DFT results

Calculations on VNbC2 in P4/mmm with PET-OMAD-S (machine-learned potential) yield a C44 of 121.3 GPa, a VRH Poisson's ratio of 0.264, a polycrystalline longitudinal sound velocity of 8.353 km s⁻¹, a transverse acoustic velocity vT in polycrystalline form of 4.727 km s⁻¹ and a Debye characteristic temperature from elastic data of 726.2 K. Calculations on Y2O2Te in I4/mmm with DFT-PBEsol yield a volume of 18.5 Å³/atom. With PET-MAD-S 1.6 (machine-learned potential), we obtain for monoclinic Sn5GeSi10 in P2, monoclinic a ΔHf of 0.13 eV per atom. With rev-vdW-DF2, we obtain for monoclinic Cd8S2Se5Te in Pm, monoclinic a ΔHf of -0.48 eV per atom. Calculations on rhombohedral Zn2Cd3S3Se2 in R3m, rhombohedral with mBJ yield a hole effective mass (harmonic mean over directions) of 0.482 m_0. With DFT-PBEsol, we obtain for Li4Au2SnPb in R3m a ΔHf of -0.47 eV per atom. Calculations on orthorhombic TiSnPb2O6 in Pmm2, orthorhombic with DFT (LDA) yield an electron effective mass m* of 0.64 m_0. Calculations on SnSi3Ge4 in Amm2 (+2.4% uniaxial strain along [010]) with DFT-PBEsol yield a maximum first-shell bond length around germanium of 2.599 Å and a ⟨ε⊥⟩ of -0.541 %. With SevenNet-0 (machine-learned potential), we obtain for tetragonal Zn6CdMgS8 in P-42m, tetragonal a volume of 21.3 Å³/atom. With MACE-MPA-0 (machine-learned potential), we obtain for trigonal CdCu2GeO4 in P-3m1, trigonal a volume of 13.5 Å³/atom. Calculations on rhombohedral AlInZn3O6 in R3m, rhombohedral (-1% (0001) biaxial strain) with DFT-PBE yield a strain energy of 2.023 meV atom⁻¹ and a mean in-plane stress σ∥ (positive = tensile) of -2.569 GPa. Calculations on orthorhombic Ni2PtFe in Pmm2, orthorhombic with DFT-PBEsol yield a density of electronic states g(E) within roughly 0.4 eV on either side of the Fermi level of 0.942 states/eV per atom, a spin polarization near EF of -52.99 % and a largest atomic spin magnetic moment of 3.030 μB. With HSE06@PBE, we obtain for an ultrathin sheet of Ga2SeS (under an in-plane biaxial strain of +2%) a calculated min. direct gap of 2.491 eV. Calculations on rhombohedral AsSbSe2Te in R3m, rhombohedral with MS2 yield an electron effective mass m* of 0.18 m_0. Calculations on SnSiO4 in C2 (+3% biaxial strain in the (100) plane) with GLLB-SC yield a calculated band gap of 4.90 eV. With DFT-PBEsol, we obtain for TlGaPAs in P3m1 (-1% uniaxial strain along [0001]) a volume of 24.7 Å³/atom. Calculations on tetragonal GaCuBaP2 in I-4m2, tetragonal with DFT-PBE (remark: doubtful) yield a density of electronic states g(E) within roughly 0.2 eV on either side of the Fermi level of 0.104 states/eV per atom. With DFT (LDA), we obtain for trigonal GeSn3S7Se in P3m1, trigonal (remark: doubtful: the gap is so narrow that the bands may be inverted) an electron effective mass m* of 0.37 m_0. Calculations on trigonal GeSi5C6 in P31m, trigonal (+0.5% (10-10) biaxial strain) with DFT-HSE06 yield a calculated min. direct gap of 3.230 eV. With DFT-r2SCAN, we obtain for hexagonal Ir5Ce in P6/mmm, hexagonal (pressure: 20 GPa) a calculated band gap of 0.00 eV. Measurements on Ir5Ce (P6/mmm) at ambient pressure find a band gap of 0 eV (a metal, no gap). Calculations on trigonal Al4Ga2N3Sb3 in P3m1, trigonal (pressure: 1 GPa) with rVV10 yield a density of electronic states g(E) within roughly 0.4 eV on either side of the Fermi level of 0.306 states/eV per atom. Calculations on trigonal MnVAsBi in P3m1, trigonal with SevenNet-l3i5 (machine-learned potential) yield a volume of 19.6 Å³/atom. Calculations on hexagonal TiGe in P63/mmc, hexagonal with DFT-PBE yield a volume of 18.1 Å³/atom. Calculations on trigonal Ta2ZrC3 in P-3m1, trigonal with DFT-PBEsol yield a volume of 11.5 Å³/atom. Calculations on zinc-blende MgSe in F-43m with WC yield a volume of 26.2 Å³/atom. Calculations on orthorhombic SnZrPb2O6 in Pmm2, orthorhombic with DFT-PBE yield a hole effective mass (harmonic mean over directions) of 0.688 m_0. With PBE0, we obtain for orthorhombic Ti2HfO6 in C222, orthorhombic (in the GeTi2O6 lattice) a calculated band gap of 6.54 eV. Calculations on orthorhombic CdMgF4 in Cmmm, orthorhombic with HSE06@PBE yield a calculated min. direct gap of 6.521 eV. Calculations on orthorhombic Ti2ZrPb3O9 in Pmm2, orthorhombic (-0.5% (001) biaxial strain) with DFT-PBEsol (remark: doubtful) yield an electron effective mass m* of 1.08 m_0. With SevenNet-l3i5 (machine-learned potential), we obtain for tetragonal NbZrO4 in P4/mmm, tetragonal a volume of 11.1 Å³/atom. With DFT-r2SCAN, we obtain for tetragonal ZnSn2HgO4 in P4/nmm, tetragonal (remark: doubtful: it includes the strain energy of another functional's geometry) a ΔHf of -0.97 eV per atom. Calculations on zinc-blende ZnS in F-43m with HSE06@PBE yield a calculated min. direct gap of 3.413 eV. Measurements on it find a band gap of 3.7 eV (sphalerite, 0 K).